Calculated properties

* amorphous oxide with a metal composition of In:Ga:Zn = 10:1:1, In atom (bonded to 6 O and 1 H; to 6 O without the defect; 1.92 Å from the defect) at interstitial H (charge -1; as H on metal; nearest metals Zn at 1.8 Å, In at 1.9 Å, In at 2.9 Å, In at 3.3 Å and In at 3.4 Å): r2SCAN meta-GGA (remark: not checked against measurements; a learned potential made the glass; the structure isn't a minimum in HSE06; usually not the lowest form at this charge; without the cell's charged background, about 0.2 eV higher per unit of positive charge; with the core hole its sign may differ) initial-state In 1s binding-energy shift (relative to its element's mean in the defect-free film) 0.18 eV, initial-state In 1s binding-energy shift (relative to the same atom without the defect) -0.11 eV
* amorphous oxide with a metal composition of In:Ga:Zn = 3:1:1, In atom (bonded to 5 O; 2.74 Å from the defect) at interstitial H (charge +1; as a hydroxyl; nearest metals Zn at 2.4 Å, In at 2.6 Å, In at 2.7 Å, In at 2.8 Å and In at 3.4 Å): r2SCAN meta-GGA (remark: not checked against measurements; a learned potential made the glass; without the cell's charged background, about 0.2 eV higher per unit of positive charge; with the core hole its sign may differ) initial-state In 1s binding-energy shift (relative to its element's mean in the defect-free film) 0.39 eV, initial-state In 1s binding-energy shift (relative to the same atom without the defect) 0.11 eV
* amorphous oxide with a metal composition of In:Ga:Zn = 5:1:3, In atom (bonded to 5 O; to 6 O without the defect; 3.08 Å from the defect) at interstitial H (charge +1; as a hydroxyl; nearest metals Zn at 2.3 Å, Zn at 2.4 Å, Zn at 2.6 Å, In at 2.8 Å and Zn at 3.0 Å): r2SCAN meta-GGA (remark: not checked against measurements; a learned potential made the glass; without the cell's charged background, about 0.2 eV higher per unit of positive charge; with the core hole its sign may differ) initial-state In 1s binding-energy shift (relative to its element's mean in the defect-free film) -0.24 eV, initial-state In 1s binding-energy shift (relative to the same atom without the defect) 0.17 eV
* amorphous oxide of In and Zn in the atomic ratio 2:1, In atom (neighbours O at 2.01, 2.12, 2.34, 2.46 and 2.57 Å; H at 1.73 Å; nearest metal Zn at 3.09 Å; 1.73 Å from the defect) at interstitial H (charge -1; as H on metal; nearest metals In at 1.7 Å, Zn at 1.8 Å, In at 2.1 Å, In at 3.3 Å and In at 3.4 Å): r2SCAN meta-GGA (remark: not checked against measurements; a learned potential made the glass; usually not the lowest form at this charge; without the cell's charged background, about 0.2 eV higher per unit of positive charge; with the core hole its sign may differ) initial-state In 1s binding-energy shift (relative to its element's mean in the defect-free film) 0.12 eV, initial-state In 1s binding-energy shift (relative to the same atom without the defect) -0.26 eV